Hf3Sn2O8 (P21/c) by r2SCAN -> energy above the convex hull of competing phases 25 meV atom⁻¹, E_coh per atom 6.76 eV/atom
Ca3Ti2O7 (Cmc21), (100) surface plane by r2SCAN -> E_vac − E_VBM 4.61 eV
beta-GeSe2, (001) surface plane by r2SCAN+rVV10 -> E_vac − E_VBM 6.04 eV
Sc3Ta2TlB8Bi (P3m1) by r2SCAN -> crystallographic density D_x 8.68 g/cm³, energy above the convex hull of competing phases 127 meV atom⁻¹, E_coh per atom 6.20 eV/atom, total DOS at the Fermi energy 0.23 per eV per atom
MgThO3 (Pnma) by r2SCAN -> net magnetic moment μ 0.00 Bohr magnetons per atom
weberite-type La3TaO7 (Cmcm) by r2SCAN+rVV10 -> conduction-band density of states effective mass 4.00 m0, hole density-of-states effective mass 3.70 m0, minimum CB to CB+1 separation ΔE_min around the CBM 0.02 eV, m*_e along the lightest axis 0.89 m0, effective electron mass m_n* in the direction of largest mass 4.69 m0, energy separation between the CBM and the opposite-spin conduction band edge 0.00 eV
Hf3W5Se10Cl6F6 (Amm2) by r2SCAN+rVV10 -> crystallographic density D_x 6.10 g/cm³, energy above the convex hull of competing phases 74 meV atom⁻¹, E_coh per atom 5.20 eV/atom
CuCrO4 (P-1), (001) surface plane by r2SCAN+U+rVV10 -> surface energy γ 0.25 J/m2
TlGaTi4O10 (I4/m) by r2SCAN -> average volume per atom 12.0 Å3/atom
Ti2AgHg (P4/nmm) by r2SCAN -> formation energy from the elements -0.01 eV/atom
ZnAl2SnN4 (I-4), interstitial H by r2SCAN (remark: may include the filling of a band) -> single-atom hydrogen binding energy in the host -1.93 eV
YBi2Cu3O3Se3 (Pmmn) by HSE06 -> calculated E_g (direct) 1.85 eV, calculated SOC-corrected band gap 1.35 eV
AuIn7Ga24P32 (P-42m) by r2SCANh -> formation energy from the elements -0.45 eV/atom
BaAl2C2 (P21/m) by HSE06 -> calculated E_g (direct) 1.26 eV, calculated SOC-corrected band gap 1.18 eV
MgCuAs (F-43m) by r2SCAN -> formation energy from the elements -0.40 eV/atom
YZrNbO6 (Pban) by r2SCAN -> formation energy from the elements -3.53 eV/atom